First-principles data

compound, symmetry, theory, remark, formation energy [eV per atom]
MoAg, R3̄m, DFT-HSE06, doubtful: it includes the strain energy of another functional's geometry, 0.65
Mg₂YAsO₆, R3, DFT-HSE06, -, -2.54
Sc2AlCo3, R-3m, DFT-HSE06, doubtful: it relaxed to a cell whose proportions differ from the given one's by over 8%, -0.09
Zr₂NbSb, P4/mmm, DFT-HSE06, doubtful: it includes the strain energy of another functional's geometry, -0.49